Task: estimate the r²SCAN result for a Zn atom (bonded to 4 O; 3.94 Å from the defect) at interstitial H (charge +1; as a hydroxyl; nearest metals Zn at 2.2 Å, Ga at 2.4 Å, In at 2.7 Å, Ga at 2.8 Å and In at 2.9 Å) in amorphous InGaZnO4 (remark: such values missed their lab check; a learned potential made the glass).
Answer: C_Q(⁶⁷Zn) -13.1 MHz and asymmetry parameter of the nuclear quadrupole interaction 0.52